DFT results

Within RPA, on RPBE's structures, the (112) surface plane of PdCu₃ [I4/mmm, #139] (sites: 1) is found to have an adsorption energy of H in the RPA of -0.32 eV.
Within r²SCAN+rVV10, Si₄C₄F [P3̄m1, #164] is found to have a volume of 10.7 Å³ per atom.
Within DFT-HSE06, TiSi₁₁N₁₆ [Pm, #6] is found to have a calculated band gap of 4.07 eV.
The (101̄1) surface plane of ReB2-type WB₂ was studied in DFT-r2SCAN, where its surface energy equals 3.50 J/m².
Within r²SCAN+U, Ba₄Mn₄CrO₄(SO₄)₇ [P3, #143] is found to have a density of 3.67 g/cm³ and an energy above competing phases of 33 meV/atom.
Ni₁₃Pd₄PtIn₆N₄ [Pmm2, #25] was studied in DFT-r2SCAN, where its volume equals 12.5 Å³ per atom.
Within DFT-r2SCAN, Cs₁₁Sb₃O₁₃ [Pm, #6] is found to have a density of 4.25 g/cm³, an energy above competing phases of 49 meV/atom and a cohesive energy of 3.52 eV/atom.
Y₂GeO₄ [C2/m, #12] was studied in DFT-PBEsol, where its volume equals 14.5 Å³ per atom.